Calculated properties

Cu4CoSnSiS7 in P1 by r²SCAN+rVV10 (remark: not the ground state; doubtful: it includes the strain energy of another functional's geometry) => energy of mixing ΔE_mix (reference states: Cu4CoSi2S7 and Cu4CoSn2S7, both in space group C2) 2.629 meV/atom